Calculated properties

| compound | system | theory | remark | log10(k_1/s⁻¹), forward step, T = 200 °C | log10(k_1/s⁻¹), forward step, T = 300 °C | log10(k_1/s⁻¹), forward step, T = 400 °C |
|---|---|---|---|---|---|---|
| MoO2Br2* → MoO2Br* + Br* on Mo(321) already carrying 5.4 × 10¹⁴ Al adatoms/cm² | 1.11 nm² cell | harmonic transition-state theory on rev-vdW-DF2 | this method missed its lab check on clean surfaces' barriers; it may split as it lands; may be too fast, as any rise to the separated fragments isn't counted | 8.4 | 9.2 | 9.7 |